Simulation summary

When ZrVNiSi2 (I-4m2) is calculated with SevenNet-0 (machine-learned potential) (remark: without LO-TO splitting), the highest phonon wavenumber at q = 0 (without LO–TO splitting) is 477 cm⁻¹.

When BaPbFeBiO6 (F-43m) is calculated with GGA-PBE (remark: doubtful: so small a gap may close between the k-points), the calculated E_gap is 0.04 eV.

When rhombohedral Sn2Si3CGe4 (R3m, No. 160) (at 2 GPa) is calculated with rev-vdW-DF2, the DOS within ~0.2 eV of EF is 0.141 states/eV per atom.

When triclinic TaNb2W3 (P1, No. 1) is calculated with PET-OMat-S (machine-learned potential), the bulk modulus B is 228 GPa.

When wurtzite indium(III) antimonide (under +1.5% shear between [0001] and [11-20]) is calculated with GGA-PBEsol, the lowest ω_opt(Γ) (< 0 if imaginary) is 28.13 cm⁻¹.

When Ni3Al4 (C2/m) is calculated with GGA-PBEsol (remark: without LO-TO splitting), the highest phonon wavenumber at q = 0 (without LO–TO splitting) is 377 cm⁻¹.

We ran PET-OMat-S (machine-learned potential) on zinc-blende iron mononitride ([110] axis strained uniaxially by -1.6%) (remark: without LO-TO splitting) and found that its highest phonon wavenumber at q = 0 (without LO–TO splitting) is 615 cm⁻¹.

When cubic sodium hexafluorobismuthate (Fm-3m, No. 225) (lattice parameters set to NaSbF6 values) is calculated with GGA-PBEsol, the mean nearest-neighbour (NN) spacing is 2.029 angstrom and the average distance from the Bi site to its 6 nearest neighbors is 2.005 angstrom.